Crystal; System; Theory; Remark; Log10 of the net rate per site in s⁻¹, ignoring competing reactions (150 °C); Log10 of the net rate per site in s⁻¹, ignoring competing reactions (250 °C); Log10 of the net rate per site in s⁻¹, ignoring competing reactions (350 °C)
bare Cu(111); "reaction [C6H5S]* + Ru(tmm)(CO)3 → [C6H5S]Ru(tmm)(CO)2* + CO (Ru(tmm)(CO)3 = tricarbonyl(trimethylenemethane)ruthenium) at a full inhibitor layer of benzenethiol (bound by PhSH → C6H5S* + ½ H2; 5.4 per nm²), 1.48 nm² cell, gas at 10 Pa"; transition-state theory on rev-vdW-DF2//r2SCAN+rVV10; "not checked against measurements; from a constrained structure, not a true saddle; the final products' energy is unknown; with estimated vibrations"; -112.0; -90.7; -76.2